First-principles data

Q: What does WC give for wurtzite MgS in P63mc (started as Cmc21)?
A: The theoretical bandgap energy is 3.3 eV.

Task: estimate the r2SCAN+D3(BJ) result for Sb2STe2 in #8.
Answer: theoretical bandgap energy 0.4 eV

Task: estimate the GW (G0W0 from PBE) result for Al4Se3S in #156 (at the lattice parameters of Ga4Se3S).
Answer: theoretical bandgap energy 1.8 eV

Task: estimate the LDA result for CuGe2SnO5 in #156 ((0001) plane strained biaxially by +1.5%, remaining dimensions unchanged).
Answer: theoretical bandgap energy 0.0 eV

Task: estimate the PBEsol result for O3-NaCoO2 in R-3m.
Answer: theoretical bandgap energy 0.8 eV

Task: estimate the HSE06@PBE result for InBN2 in #35.
Answer: theoretical bandgap energy 1.0 eV

Task: estimate the PBEsol result for ZrTi3O8 in #8 (+3% isotropic strain within the (010) plane).
Answer: theoretical bandgap energy 2.5 eV

Task: estimate the PBEsol result for Ru3Ir in #164 (+1% isotropic strain within the (11-20) plane).
Answer: theoretical bandgap energy 0.0 eV

Q: What does GW (G0W0 from PBE) give for SnGe3SSe3 in #6 (at p = 4 GPa)?
A: The theoretical bandgap energy is 0.4 eV.

Task: estimate the GW (G0W0 from PBE) result for CuAu-ordered GaAlN2.
Answer: theoretical bandgap energy 4.3 eV

Task: estimate the LAK result for Zr3TiO8 in #115.
Answer: theoretical bandgap energy 2.9 eV

Q: What does PBE0@PBE give for GeSi5 in #8 ((001) plane strained biaxially by +2.4%, remaining dimensions unchanged)?
A: The theoretical bandgap energy is 1.6 eV.

Task: estimate the HSE06 result for Ti2N2S in #36 (at p = 2 GPa).
Answer: theoretical bandgap energy 2.3 eV

Q: What does HSE06@PBE give for Li2TaNbSe6 in #146?
A: The theoretical bandgap energy is 1.1 eV.

Task: estimate the PBE result for Al3Ti2 in #166.
Answer: theoretical bandgap energy 0.0 eV

Task: estimate the HSE06@PBE result for As4P3Cl3 in #7 ((001) plane strained biaxially by +2.25%, remaining dimensions unchanged).
Answer: theoretical bandgap energy 1.2 eV